DFT results

At the r²SCAN level, La₃Al₄Ge₆ (No. 164) shows a reflectance (450 nm) of 47 %, a reflectance (550 nm) of 45 %, a reflectance (633 nm) of 43 % and a reflectance (650 nm) of 44 %.